crystal & space group & theory & result \\
\hline
tetragonal MnFe2Ga & I4/mmm & GGA-PBEsol & formation energy per atom -0.1 eV/atom \\
monoclinic MnGeS2 & C2/m & TPSS & largest local magnetic moment (spin contribution) 4.215 μB \\